* Mg₂SrBaSiGe (space group Imm2, No. 44): DFT (PBEsol) B0 40 GPa
* HfV2AlIn3 (space group Fmm2): PET-OMat-S (machine-learned potential) B0 101 GPa
* LiScSn2O6 (space group R3): DFT (PBEsol) B0 142 GPa
* Al₂PtRu (space group Pmmm, No. 47): MACE-MPA-0 (machine-learned potential) B0 219 GPa
* Zn₅SSe₃Te (space group R3m, No. 160): Stillinger-Weber (force field) B0 81 GPa
* NiNb₅ (space group Cmmm, No. 65): DFT (PBEsol) B0 189 GPa
* Cu₃Rh (space group Pmmm, No. 47): DFT (PBEsol) B0 193 GPa
* LuLa₃S₆ (space group P3m1, No. 156): DFT (PBEsol) B0 65 GPa